When a sheet of α-GeS (layer count 3) is calculated with vdW-DF-C09, the electron effective mass is 2.13 m_e. We ran PBEsol on TlInV₂O₆ [R3] and found that its electron effective mass is 3.15 m_e. When a sheet of BiSbSe₂Te [R3m] (layer count 2) is calculated with r²SCAN+rVV10, the electron effective mass is 0.11 m_e. When a sheet of epsilon-InSe (1 ML) is calculated with rSCAN, the electron effective mass is 0.20 m_e. When Ge2SeTe [P21/m] is calculated with GLLB-SC, the electron effective mass is 0.25 m_e. When Ba₆SiGeO₁₀ [I-42m] is calculated with PBE, the electron effective mass is 0.47 m_e. When Si2GeO6 [C222] is calculated with PBE, the electron effective mass is 0.55 m_e. When ScAlO₃ [C2/m] is calculated with mBJ (remark: doubtful), the electron effective mass is 1.81 m_e. We ran MS2 on a sheet of 1T-SnSe₂ [P-3m1] (1 ML) and found that its electron effective mass is 0.33 m_e. When a sheet of BiSbTe3 [P2/m] (1 layer) is calculated with r²SCAN+D4, the electron effective mass is 0.11 m_e. We ran PBEsol on a sheet of BN [P-6m2] (layer count 4) and found that its electron effective mass is 0.53 m_e. When Al₃As₂Sb [I-4m2] is calculated with PBEsol (remark: doubtful), the electron effective mass is 0.33 m_e. We ran PBE on Y₂Ni₂BiSb [R3m] (remark: doubtful: the gap is so narrow that the bands may be inverted) and found that its electron effective mass is 0.76 m_e. When SnSi₅C₆ [P31m] is calculated with PBE+D3(BJ), the electron effective mass is 0.40 m_e. When Sn₂PbGe₅Te₂Se₆ [Cm] is calculated with LDA, the electron effective mass is 0.27 m_e. We ran PBEsol on InAlP2 [Cm] (remark: doubtful) and found that its electron effective mass is 0.22 m_e. When a sheet of SnSSe [C2/m] (1 ML) is calculated with PBEsol+D3 (remark: doubtful), the electron effective mass is 0.32 m_e. When Na₂Zn₃Te₄ [P-43m] is calculated with PBEsol, the electron effective mass is 0.09 m_e. When HfZrNi₂Sn₂ [R3m] is calculated with LDA, the electron effective mass is 0.50 m_e. When α-GeSe [Pnma] is calculated with PBE, the electron effective mass is 0.23 m_e. We ran LDA on TiSiN₂O [Cc] (remark: doubtful) and found that its electron effective mass is 3.65 m_e. We ran LDA on HfZrCl₈ [P2] and found that its electron effective mass is 2.86 m_e. We ran LDA on K₂BiSbF₁₂ [Cmmm] and found that its electron effective mass is 1.65 m_e. We ran r2SCAN on MgCdZnO₃ [P3m1] and found that its electron effective mass is 0.23 m_e.